First-principles data

1. BaLa in Cmmm: MACE-MPA-0 (machine-learned potential) (remark: doubtful: it relaxed to a cell whose proportions differ from the given one's by over 8%) lowest optical-branch frequency at the BZ center (negative for an imaginary mode) -29.56 cm^-1
2. Nb5Cr in Cmmm, at 20 GPa: HSE06 hybrid DFT lowest optical-branch frequency at the BZ center (negative for an imaginary mode) 131.5 cm^-1
3. HfZrN2O in I4mm, at 6 GPa: r2SCAN meta-GGA lowest optical-branch frequency at the BZ center (negative for an imaginary mode) 146.2 cm^-1
4. Zn7S2Te5 in R3m: DFT (PBEsol) lowest optical-branch frequency at the BZ center (negative for an imaginary mode) 25.14 cm^-1, direction-averaged lattice contribution to the thermal conductivity at 300 K 6.503 W/(m·K), phonon thermal conductivity perpendicular to the c-axis at 300 K 6.730 W/(m·K), c-axis κ_lat at 300 K 6.050 W/(m·K), average lattice thermal conductivity of the isotopically pure crystal at 300 K 6.681 W/(m·K)
5. SrMg2H6 in P4/mmm, at 16 GPa: DFT (PBEsol) lowest optical-branch frequency at the BZ center (negative for an imaginary mode) -417.1 cm^-1, direction-averaged optical dielectric constant 4.073, static refractive index n(0) averaged over directions 2.018, refractive index difference ne − no -0.147
6. Ta2NiIrPt2Zn2 in C222, -1.6% biaxial strain in the (001) plane: CHGNet 0.3.0 (machine-learned potential) lowest optical-branch frequency at the BZ center (negative for an imaginary mode) 17.13 cm^-1
7. HgZn2CdSSe3 in Cm, +0.75% biaxial strain in the (001) plane: r2SCAN meta-GGA lowest optical-branch frequency at the BZ center (negative for an imaginary mode) 26.13 cm^-1
8. MgYZn2Pb in I-4m2: HSE06 hybrid DFT lowest optical-branch frequency at the BZ center (negative for an imaginary mode) 67.33 cm^-1
9. Pd3AgCu2 in P4/mmm: PET-OMAD-S (machine-learned potential) lowest optical-branch frequency at the BZ center (negative for an imaginary mode) 89.16 cm^-1
10. ZrVW2 in P4/mmm: HSE06 hybrid DFT lowest optical-branch frequency at the BZ center (negative for an imaginary mode) 76.29 cm^-1
11. Sb2Ga2AlN5 in R3m: PET-OMat-S (machine-learned potential) lowest optical-branch frequency at the BZ center (negative for an imaginary mode) 15.92 cm^-1
12. Sn7Ge3PbSi in P3m1, at 4.5 GPa: r2SCAN meta-GGA lowest optical-branch frequency at the BZ center (negative for an imaginary mode) 24.17 cm^-1
13. Mg2ZnTe3 in Cc: DFT (PBEsol) lowest optical-branch frequency at the BZ center (negative for an imaginary mode) 37.69 cm^-1
14. HgZn4S3Se2 in R3m: PET-OMAD-S (machine-learned potential) lowest optical-branch frequency at the BZ center (negative for an imaginary mode) 24.13 cm^-1
15. ZrGe in Cmcm, +1.5% biaxial strain in the (001) plane: HSE06 hybrid DFT lowest optical-branch frequency at the BZ center (negative for an imaginary mode) 97.96 cm^-1
16. FeSi-type RuSi, +3% uniaxial strain along [001], other dimensions held: rVV10 lowest optical-branch frequency at the BZ center (negative for an imaginary mode) 150.7 cm^-1
17. SrOs2O6 in P-31m: rev-vdW-DF2 lowest optical-branch frequency at the BZ center (negative for an imaginary mode) 100.4 cm^-1
18. ScAgSSe in Cm, -3% biaxial strain in the (010) plane: MACE-MPA-0 (machine-learned potential) lowest optical-branch frequency at the BZ center (negative for an imaginary mode) 60.68 cm^-1
19. wurtzite CdTe in P63mc, +3% shear strain between [11-20] and [1-100]: PET-OMat-S (machine-learned potential) lowest optical-branch frequency at the BZ center (negative for an imaginary mode) 28.46 cm^-1
20. Zr2Mo3Ir in R-3m, +4.5% shear strain between [11-20] and [1-100]: PET-MAD-S 1.6 (machine-learned potential) lowest optical-branch frequency at the BZ center (negative for an imaginary mode) 86.65 cm^-1
21. Cs3TeO4H in P-43m: DFT (PBEsol) lowest optical-branch frequency at the BZ center (negative for an imaginary mode) 35.72 cm^-1, refractive index difference ne − no 0.000
22. ordered Sc0.5In0.25Al0.25N in P3m1: r2SCAN meta-GGA lowest optical-branch frequency at the BZ center (negative for an imaginary mode) 86.53 cm^-1, direction-averaged lattice contribution to the thermal conductivity at 300 K 33.67 W/(m·K), phonon thermal conductivity perpendicular to the c-axis at 300 K 39.95 W/(m·K), c-axis κ_lat at 300 K 21.09 W/(m·K), average lattice thermal conductivity of the isotopically pure crystal at 300 K 33.73 W/(m·K)
23. GaB2P2Sb in P3m1, at 5 GPa: DFT (PBEsol) lowest optical-branch frequency at the BZ center (negative for an imaginary mode) 81.12 cm^-1
24. GeSi5 in C2/m: DFT (PBEsol) lowest optical-branch frequency at the BZ center (negative for an imaginary mode) 81.98 cm^-1